First-principles data

Compound & Symmetry & Case & Functional & Remark & Result \\
\hline
tetragonal Mg5La3Ca & No. 129 & - & r²SCAN & the magnetic order is undecided & largest site-resolved magnetic moment 0.14 μB; saturation magnetization 0.01 T; Fermi-level spin polarization magnitude 2 % \\
monoclinic SeO (selenium monoxide) & No. 5 & - & r2SCAN+rVV10 & - & mass per unit volume 4.36 g cm⁻³; decomposition energy ΔEd (compound minus competing phases) 168 meV atom⁻¹; cohesive energy 3.17 eV per atom \\
monoclinic TiY2N2 & No. 8 & - & r²SCAN & - & calculated bandgap 0.00 eV \\
monoclinic ordered ScSn0.5Ge0.5 & No. 11 & - & r²SCAN & - & mass per unit volume 5.47 g cm⁻³; decomposition energy ΔEd (compound minus competing phases) 34 meV atom⁻¹; cohesive energy 4.56 eV per atom; total DOS at the Fermi energy 0.51 per eV per atom \\
monoclinic CuBi3O6 & No. 10 & - & r2SCAN+U+rVV10 & - & shear modulus 38 GPa; modulus of elasticity in tension 102 GPa \\
monoclinic ordered GeSe0.5S0.5 & No. 14 & - & rev-vdW-DF2 & - & average volume per atom 21.9 A^3/atom \\
monoclinic TiY2O5 & No. 12 & spin-restricted & r²SCAN & - & average volume per atom 13.0 A^3/atom \\
hexagonal AuCaAs (10-11) surface & No. 194 & - & r2SCAN+rVV10 & - & vacuum work function 3.05 eV \\
trigonal Nb2GaAgS5 & No. 156 & - & r2SCAN+rVV10 & - & mass per unit volume 5.08 g cm⁻³; decomposition energy ΔEd (compound minus competing phases) 75 meV atom⁻¹; cohesive energy 4.86 eV per atom; total DOS at the Fermi energy 0.39 per eV per atom \\
trigonal In2PdGeTe5 & No. 156 & - & r2SCAN+rVV10 & - & ΔHf -0.28 eV per atom \\
orthorhombic AlCo3Mn2 (131) surface & No. 65 & - & r²SCAN & - & vacuum work function 4.60 eV \\
orthorhombic RhCu2O2F & No. 63 & - & r²SCAN & - & ΔHf -0.81 eV per atom \\